InGaZnO₄ (amorphous, quench rate = 270 K/ps), Zn atom (neighbours O at 1.86, 2.02, 2.11 and 2.18 Å; H at 1.68 Å; nearest metal Zn at 2.71 Å; 1.68 Å from the defect) at interstitial H (charge 0; as H on metal; nearest metals Zn at 1.7 Å, Zn at 1.7 Å, Zn at 2.6 Å, Zn at 2.7 Å and Zn at 3.0 Å) by LAK on r2SCAN geometries (remark: a learned potential made the glass; this form is never the stable one in HSE06) => s-projected atomic spin population (PAW sphere) -0.001 electrons, p component of the local spin magnetization in the PAW sphere -0.007 electrons, spin-up minus spin-down d occupation in the atom's PAW sphere 0.083 electrons